* kieserite-type MgH2SeO5 [C2/c]: SevenNet-l3i5 (machine-learned potential) (remark: without LO-TO splitting) highest-frequency Γ mode without LO–TO splitting 3128 cm-1